First-principles data

[r²SCAN] Na2AlSi3ON5 (space group P21): crystallographic density D_x = 3.10 g/cm³, decomposition energy ΔE_d (compound minus competing phases) = 0 meV per atom, cohesion energy = 5.40 eV per atom
[r2SCAN+rVV10] LiI(110) on top of CaPtO3(110): separation work = 1.35 J/m2, shortest interatomic distance across the interface = 1.80 Å, dipole-induced potential shift at the interface = -0.527 eV
[r2SCAN+rVV10 with HSE06 band edges] Tl(10-10)/hexagonal GaN(11-20) interface (remark: this method failed a lab check: a barrier's change between two metals on one substrate): E_c − E_F at the interface = 1.12 eV, E_F − E_v at the interface = 2.08 eV
[r²SCAN] inverse spinel Mg2SnO4 (space group Imma): average volume per atom = 11.5 Å³/atom
[r2SCAN+rVV10] BeO(10-10) on top of InP(100): separation work = 0.802 J/m2, shortest interatomic distance across the interface = 2.22 Å, dipole-induced potential shift at the interface = -0.201 eV
[r2SCAN+rVV10] W2B(001) on top of Mo2B(001): separation work = 7.11 J/m2, shortest interatomic distance across the interface = 2.16 Å, ΔΦ (W2B relative to Mo2B) = 0.000791 eV
[HSE06 + SOC] GaAs0.3125Sb0.6875/AlAs on In0.24Ga0.76As(001): conduction band offset ΔE_c (positive if lower in GaAs0.3125Sb0.6875) = -0.161 eV, valence band offset ΔE_v (positive if lower in AlAs) = 1.28 eV, calculated band gap E_g of GaAs0.3125Sb0.6875 = 0.729 eV, calculated band gap E_g of AlAs = 1.85 eV
[r2SCAN+rVV10 with HSE06 band edges] BaSb2O6(10-11)/t-ZrO2(001) heterointerface: valence band offset ΔE_v (positive if lower in ZrO2) = -0.321 eV, conduction band offset ΔE_c (positive if lower in ZrO2) = -1.15 eV
[an optimally tuned hybrid (PBE-based)] alpha-Zn3P2 (space group P42/nmc): SR exact-exchange weight from optimal tuning = 23.9 %, second central moment of the Wannier function used in the tuning procedure = 3.00 Å²
[r2SCAN+rVV10] I4/mcm Zr2Si(211) on Fm-3m LiF(100) (remark: this method failed a lab check: work of separation): separation work = 0.532 J/m2
[r2SCAN+rVV10] 1T-TaS2/ML MoTe2 contact: ideal work of separation (unrelaxed) = 0.319 J/m2, interlayer distance = 3.47 Å, work function Φ of the contact = 5.19 eV, vacuum-level shift ΔE_vac upon sheet adsorption = -0.322 eV
[r2SCAN+rVV10] Ti(0001) on top of cubic C(111): shortest interatomic distance across the interface = 2.07 Å
[r2SCAN+rVV10] Mo(110) on top of ScVO4(110) (remark: this method failed a lab check: work of separation): separation work = 1.96 J/m2
[r2SCAN+rVV10 with HSE06 band edges] TbHg(100)/SnO2(100) interface (remark: this method failed a lab check: a barrier's change between two metals on one substrate; 4f levels left out): E_c − E_F at the interface = -0.773 eV, E_F − E_v at the interface = 3.63 eV
[r²SCAN] Li solute in Cu: concentration derivative of the stacking fault energy = -1.20 mJ/m² per at.%, stacking-fault formation energy per unit area in the pure metal = 51.1 mJ/m², solute misfit volume = 0.374 Å3
[r2SCAN+rVV10 with HSE06 band edges] GaAs(100)/Cu2CdGeSe4(001) heterointerface: valence band offset ΔE_v (positive if lower in Cu2CdGeSe4) = 0.957 eV, conduction band offset ΔE_c (positive if lower in Cu2CdGeSe4) = 1.43 eV
[r2SCAN with HSE06 band edges] PtGa2 on Si(001) (remark: this method failed a lab check: a barrier's change between two nitrides or other such compounds on Si or Ge): E_c − E_F at the interface = 0.747 eV, E_F − E_v at the interface = 0.372 eV
[PBEsol] Mg2Ir2Si (space group Immm): bulk modulus B_0 = 136 GPa
[r2SCAN+rVV10] P-3m1 MgCl2(0001) on P-3m1 CaZn2P2(0001): separation work = 0.236 J/m2, shortest interatomic distance across the interface = 3.16 Å, dipole-induced potential shift at the interface = -0.352 eV
[r2SCAN+rVV10 with HSE06 band edges] Fm-3m K2S(110) on R-3m RbHoSe2(0001), fit 2 (remark: 4f levels left out): valence band offset ΔE_v (positive if lower in RbHoSe2) = -0.853 eV, conduction band offset ΔE_c (positive if lower in RbHoSe2) = -0.0617 eV
[r²SCAN] olivine-type Cd2GeO4, (121) surface: surface energy γ = 0.99 J/m2
[r2SCAN+rVV10] Pm-3m LaZn(100) on Cm B4C(010): shortest interatomic distance across the interface = 2.09 Å
[r2SCAN+rVV10] CuS2(110) on top of Ta2AlC(0001): separation work = 4.49 J/m2, shortest interatomic distance across the interface = 2.31 Å, ΔΦ (CuS2 relative to Ta2AlC) = 0.299 eV
[r2SCAN+rVV10] TaS2(0001) on top of Ta2Ni(110): separation work = 3.09 J/m2, shortest interatomic distance across the interface = 2.38 Å, ΔΦ (TaS2 relative to Ta2Ni) = 2.12 eV